Q: What does r2SCAN+rVV10 give for initially bare MgO(100), after adsorbing 0.7 HF per nm² (1.41 nm² cell) (remark: from a provisional projection)?
A: The mean H-O ICOHP for added hydrogen bonded to 1 O is -8.46 eV and the ICOBI_avg (H–O) for added H with 1 H–O bonds is 0.63.

Q: What does r2SCAN+rVV10 give for the reaction Si-N + H2 → Si-H + H-N of one molecule with one Si-N bond in amorphous SiOCN with 11% H (modelled as Si40O40N18C10H14) (mean over 3 typical bonds) (remark: this method missed its lab check on reaction energies; the glass is a bond-switching model; at some sites the attacked bond doesn't fully break)?
A: The energy of reaction from the separated gas molecule and glass, negative when energetically favored is 1.74 eV.

Q: What does PBEsol on r2SCAN geometries give for the model's 2 N atoms bonded to four Ta and one Al in the electrode in a stack of TaN(001)/a-Al2O3/TaN(001) MIM structure (remark: atoms' shifts narrowly missed their lab check; one small model of the interface; the stack has a lower, rebuilt form)?
A: The mean N 1s binding energy minus its electrode-interior mean in the initial-state picture is -0.51 eV, the lower end of the range of initial-state N 1s XPS shifts relative to the mean line within the electrode is -0.61 eV and the N 1s ΔBE (initial state, max) vs. the electrode-interior average is -0.40 eV.

Q: What does r2SCAN-D4//PBE0-D3(BJ) give for the gas-phase reaction GeCl3(dmae) → GeCl3 + dmae (dmae: 2-dimethylaminoethoxo) (remark: not checked against measurements)?
A: The BDE at 298 K is 320.5 kJ/mol.